DFT results

## hexagonal Co1 Cu1 (P6_3/mmc)
PBEsol results
formation enthalpy: 0.15 eV atom⁻¹

## copper
PBEsol results
remark: doubtful
crystallographic density Dx: 9.298 g/cm^3
experimental value: density = 8.93 g/cm³ (wire)

## Cd4ZnTe5 (P1)
PBEsol results
mean atomic volume: 32.9 Å³ per atom

## monoclinic As1 P1 S6 Zr1 (Pm)
HSE06@PBE results
calculated band gap: 2.21 eV

## YSn3 (Pm-3m), (111) surface, 10.6 Å film
RPBE results
work function φ: 3.72 eV

## rock-salt strontium sulfide (110), film thickness 16.9 Å
SCAN results
calculated direct band gap: 2.526 eV
experimental value: bulk SrS (NaCl structure, Fm-3m): smallest direct gap = 4.83 eV (2 K, at X)

## monoclinic Cr2 N5 Ti3 (C2/m)
PET-OMat-S (machine-learned potential) results
G_VRH: 115.0 GPa
VRH Young's modulus: 294.9 GPa
Poisson's ratio from the Hill-averaged bulk and shear moduli: 0.282
polycrystalline longitudinal elastic wave velocity vl: 8.152 km s⁻¹
transverse sound velocity vt of the polycrystalline aggregate: 4.489 km s⁻¹
ΘD (elastic): 709.8 K

## tetragonal Fe1 La1 Pt1 Si2 (100) (I-4m2), film thickness 4.1 Å
PBE results
remark: doubtful
surface energy per unit area: 1.56 J m⁻²

## tetragonal Al4 Cu1 Ti1 (I4/mmm), Au atom occupying a Cu lattice site (Au_Cu), sublattice concentration 1/4
PBEsol results
length of lattice vector a: 6.370 Å
unit-cell parameter c: 5.493 Å
average nearest-neighbor distance at the 10-coordinate dopant site: 2.709 Å
ΔV_atom/V_atom: 1.648 %

## monoclinic ordered GaTe0.5Se0.5 (Cm), nanosheet, 3L
PBE+D3 results
remark: doubtful
ionization potential: 4.51 eV

## GeSi2 (Cm), neutral Ge-on-Si antisite (site 2 of 8), 24-atom cell
PBEsol results
average nearest-neighbor outward relaxation at the defect site: 0.033 Å
maximum host-atom displacement Δr_max: 0.039 Å

## L10 NiCu (110) (P4/mmm), film thickness 10.5 Å
PBEsol results
work function φ: 5.00 eV